[r2SCAN+U] monoclinic cobalt aluminum fluoride CoAl2F9 in C2/m: formation energy = -3.27 eV per atom
[DFT-r2SCAN] tetragonal Y-Mg-Sn compound YMgSn2 in P4/mmm: formation energy = -0.51 eV per atom
[r2SCAN+rVV10] triclinic C12H12Dy2N2O16 in P-1: formation energy = -1.18 eV per atom
[r2SCAN+rVV10] monoclinic rubidium thallium neptunium bromide Rb2TlNpBr6 in P21/c: formation energy = -1.76 eV per atom
[DFT-r2SCAN] CaSn2S3 in I4/mmm: formation energy = -1.07 eV per atom
[DFT-r2SCAN] rhombohedral Ca-Ni-Cu compound CaNiCu2 in R3m: formation energy = -0.06 eV per atom
[DFT-r2SCAN] tetragonal lanthanum silver tin germanide LaAg2SnGe in I4mm: formation energy = -0.48 eV per atom
[DFT-r2SCAN] orthorhombic strontium gold neptunium sulfide Sr2AuNpS5 in Cmc21: formation energy = -1.68 eV per atom
[r2SCAN+rVV10] monoclinic calcium yttrium telluride Ca3Y4Te8 in C2/m: formation energy = -1.75 eV per atom
[DFT-r2SCAN] monoclinic BaPbC2O6 in C2/c: formation energy = -1.95 eV per atom
[DFT-r2SCAN] monoclinic ordered Ta0.5Nb0.5Sb2 in Cm: formation energy = -0.25 eV per atom
[DFT-r2SCAN] Ta3Ru4Al in P4/mmm: formation energy = -0.55 eV per atom
[DFT-r2SCAN] Ba3SrGa in P42/mnm: formation energy = -0.18 eV per atom
[DFT-r2SCAN] Ca16PdAl12 in Cm: formation energy = -0.21 eV per atom
[DFT-r2SCAN] Sr2Ru2Si2C in C2/m: formation energy = -0.55 eV per atom
[r2SCAN+rVV10] trigonal europium zinc antimonide EuZn2Sb2 in P-3m1: formation energy = -0.59 eV per atom
[DFT-r2SCAN] monoclinic Ba-Sr-Ca compound Ba5Sr4Ca4 in Cm: formation energy = 0.00 eV per atom
[DFT-r2SCAN] orthorhombic La-In-Ga compound La8In2Ga in Immm: formation energy = -0.36 eV per atom
[DFT-r2SCAN] monoclinic KSi2P3 in C2/c: formation energy = -0.44 eV per atom
[DFT-r2SCAN] monoclinic Rh4Si3Sb in Pm: formation energy = -0.71 eV per atom
[DFT-r2SCAN] CuAgZn2 in P4/mmm: formation energy = -0.07 eV per atom
[r2SCAN+U] monoclinic sodium thallium manganese oxide Na2TlMnO4 in P2/m: formation energy = -1.59 eV per atom
[DFT-r2SCAN] monoclinic Ni-Ir compound NiIr2 in Cm: formation energy = 0.06 eV per atom
[r2SCAN+rVV10] hexagonal Rb3AuO (rubidium auride oxide) in P63/mmc: formation energy = -0.76 eV per atom
[r2SCAN+U] monoclinic potassium neptunium chloride K2NpCl6 in C2/m: formation energy = -2.21 eV per atom
[DFT-r2SCAN] tetragonal La-Ac-Sn compound LaAcSn6 in P4/mmm: formation energy = -0.53 eV per atom
[DFT-r2SCAN] Eu3Zr(PO4)4 in Cm: formation energy = -3.04 eV per atom
[DFT-r2SCAN] V4CrIr5 in P4/mmm: formation energy = -0.49 eV per atom
[DFT-r2SCAN] orthorhombic sodium plutonium fluoride Na2PuF6 in Immm: formation energy = -3.55 eV per atom
[r2SCAN+rVV10] trigonal rubidium copper mercury chloride Rb3CuHg2Cl8 in P-3m1: formation energy = -1.41 eV per atom
[r2SCAN+U] rhombohedral cerium indium gallium iodide CeInGa2I6 in R3: formation energy = -0.89 eV per atom
[DFT-r2SCAN] triclinic BaHg2B2O6 in P-1: formation energy = -1.91 eV per atom